Computed values

| formula | symmetry | method | static dielectric constant |
|---|---|---|---|
| BaRa3F8 | Pm-3m | PBEsol | 8.5 |
| CsBeBr3 | Cmc21 | PBEsol | 5.9 |